DFT results

Task: estimate the LDA result for an AgMgRbTe2(100) slab (space group I-4m2, tetragonal) (thickness t = 11.2 Å).
Answer: IP 4.15 eV

Q: What does PET-OMAD-S (machine-learned potential) give for AgCa5 (space group P4/mmm, tetragonal)?
A: The frequency of the lowest Γ-point optical mode (negative values denote imaginary frequencies) is 51.06 cm⁻¹.

Q: What does PBEsol give for a neutral nickel-site vacancy (site 3 of 4) in Ni9PdPt2 (space group P4/mmm, tetragonal) (calculated in a cell of 48 atoms)?
A: The near-Fermi-level density of states (DOS, window half-width ≈ 0.4 eV) is 1.498 states/eV per atom, the spin polarization near the Fermi level is -53.84 %, the net μ_spin per cell is 28.16 Bohr magnetons and the largest local spin magnetic moment μ_spin is 0.834 Bohr magnetons.

Q: What does r²SCAN+SOC give for an arsenic substitutional on sulfur (site 4 of 4) in SnPb2S2Se (space group Pm, monoclinic) (1-in-8 replacement)?
A: The substitution energy is 1.38 eV.

Q: What does LDA give for ordered ZrW0.5Mo0.5Cr (space group C2/m, monoclinic) (remark: doubtful: it includes the strain energy of another functional's geometry)?
A: The energy of mixing ΔE_mix (reference states: Zr2WMo3 and Zr2WCr3, both in space group R-3m) is 10.85 meV per atom.

Task: estimate the r²SCAN+rVV10 result for a sheet of TaMo3Se8 (space group Pm) (1 layer).
Answer: mean nearest-neighbour (NN) spacing 2.534 Å, vertical height h between the lowest and highest atoms 3.340 Å, cell parameter a 3.353 Å and lattice parameter b 11.60 Å

Q: What does PBEsol give for an AlNdH6(11-20) slab (space group R-3m, rhombohedral) (thickness t = 6.3 Å)?
A: The IP is 4.88 eV.

Q: What does r²SCAN give for NiCu3IrTa (space group R3m, rhombohedral)?
A: The near-Fermi-level density of states (DOS, window half-width ≈ 0.4 eV) is 0.577 states/eV per atom and the energy of mixing ΔE_mix (reference states: TaIrCu4 and TaIrNi4, both in space group F-43m) is 19.56 meV per atom.

Q: What does r²SCAN give for an AlBa2SiP(010) slab (space group P21/m, monoclinic) (thickness t = 4.3 Å)?
A: The E_vac − E_CBM is 1.40 eV.

Task: estimate the SevenNet-l3i5 (machine-learned potential) result for neutral antisite titanium on the chromium sublattice in Cr2Ti2C3N (space group R-3m, rhombohedral) (32-atom cell, chemical potentials of the pure elements).
Answer: formation energy E_f -1.95 eV

Task: estimate the r²SCAN result for Pt4Nb3HfGe4 (space group Pm, monoclinic).
Answer: ρ_calc 13.08 g/cm3, mean nearest-neighbour (NN) spacing 2.544 Å, cell parameter a 6.511 Å, lattice parameter b 3.944 Å, cell length c 7.556 Å and conventional unit-cell parameter β 90.24 °

Q: What does rev-vdW-DF2 give for a gold substitutional on silver in Ag3SrSe3 (space group R-3, rhombohedral) (1-in-12 replacement)?
A: The near-Fermi-level density of states (DOS, window half-width ≈ 0.4 eV) is 0.642 states/eV per atom.

Task: estimate the PBEsol result for a phosphorus substitutional on arsenic (site 2 of 2) in a sheet of As2S2Se (1-in-8 replacement) (remark: doubtful).
Answer: IP 5.53 eV

Task: estimate the r²SCAN result for a neutral Sc vacancy in ScZrZn2 (space group P4/mmm) (32-atom cell, from the pure elements) (remark: doubtful).
Answer: formation energy E_f 2.40 eV

Q: What does MACE-MPA-0 (machine-learned potential) give for the (100) surface of Al4PAs2Sb (space group I-42m) (11.5 Å film)?
A: The γ_surf is 0.93 J m-2.

Task: estimate the r²SCAN+D3(BJ) result for W2NbSe6 (space group Cm, monoclinic).
Answer: computed band gap 0.00 eV